Computed values

r²SCAN predicts that an O atom (bonded to 2 In, 1 Ga and 1 Zn; 3.13 Å from the defect) at an O vacancy holding one H (charge +1; as H on metal; the missing O was bonded to 2 In and 1 Zn; nearest metals In at 2.0 Å, In at 2.2 Å, Zn at 2.6 Å, Ga at 3.4 Å and Ga at 3.6 Å) in non-crystalline InGaZnO4 (remark: not checked against measurements; a learned potential made the glass; includes a lasting rearrangement of the glass; without the cell's charged background, about 0.2 eV higher per unit of positive charge; with the core hole its sign may differ) has an initial-state O 1s core-level binding energy shift relative to the O average in the defect-free film of -0.20 eV and an initial-state O 1s core-level shift (CLS) from the same atom's binding energy in the pristine structure of -0.14 eV.